Calculated properties

With r2SCAN+rVV10, we obtain for K6SrBr8 (Fm-3m) an energy separation between the two highest valence bands of 0.00 eV.
Calculations on SrCuAs (P63/mmc) with HSE06 yield a theoretical energy gap of 0.53 eV.